HgP₂ (space group P6₃/mmc) by rev-vdW-DF2 (remark: without LO-TO splitting) → highest phonon wavenumber at q = 0 (without LO–TO splitting) 518 cm-1
NbPbF₆ (space group Fm3̄m) by PBEsol (remark: without LO-TO splitting) → highest phonon wavenumber at q = 0 (without LO–TO splitting) 582 cm-1